First-principles data

* Σ57(227)[1-10] STGB in bcc W: r²SCAN (remark: not checked against measurements) separation energy per unit area with respect to the crystal's relaxed free surfaces 5.26 J/m², ideal work of cleavage of the bulk crystal on the GB planes 8.05 J/m²
* Σ5(670)/(9-20)[001] asymmetric tilt GB in fcc Al: r²SCAN (remark: not checked against measurements) separation energy per unit area with respect to the crystal's relaxed free surfaces 1.58 J/m², ideal work of cleavage of the bulk crystal on the GB planes 2.27 J/m²